{"compound": "BaAgTeF", "space_group": "P4/nmm", "system": "F on Te's site, in the growth that favours it most", "method": "r2SCAN+rVV10 with HSE06 band edges", "remark": "further charges may be stable", "formation energy ΔE_f with the Fermi level at the center of the bandgap [eV]": 1.68}